With r2SCAN shifted to the HSE06 gap, we obtain for PuOsH$_{5}$ [Cmcm] a refractive index at long wavelengths of 2.73, an electronic permittivity of 7.44, a refractive index at 589 nm of 2.95, a birefringence at long wavelengths of 0.186, a birefringence at 589 nm of 0.228 and an onset of direct absorption at 1 per μm of 2.36 eV. With r2SCAN+rVV10, we obtain for C15H17NO2S [P-1] an electron density of states mass of 10 m_e, an effective density of conduction states at 300 K of 8.4e+20 per cm³, a distance to the next conduction band of 0.00 eV, a hole mass of 26 m_e, a hole density of states mass of 14 m_e and an effective density of valence states at 300 K of 1.3e+21 per cm³. With r2SCAN+rVV10, we obtain for Pu2SbTe [P4/mmm] a plasma frequency of 1.76 eV, a rms Fermi velocity of 1.52 ×10⁵ m/s, a resistivity times mean free path of 29.5 ×10⁻¹⁶ Ω m², a lowest plasma frequency of 1.41 eV, a highest plasma frequency of 1.92 eV and a resistivity times mean free path along best axis of 25.3 ×10⁻¹⁶ Ω m². Calculations on FrYPo2 [P63/mmc] with r2SCAN+rVV10 yield an energy of formation of -1.36 eV per atom.